First-principles data

Compound; Space group; Method; Principal EFG component Vzz at the Na site [×10²¹ V/m²]; ηQ(Na); Magnitude of CQ(Na) [MHz]; Highest ν_NQR(Na) [MHz]; Principal EFG component Vzz at the Mg site [×10²¹ V/m²]; ηQ(Mg)
Na2Mg2(C2O4)3·2H2O; P21/c; r²SCAN+rVV10; -0.92; 0.26; 2.32; 1.17; 1.16; 0.35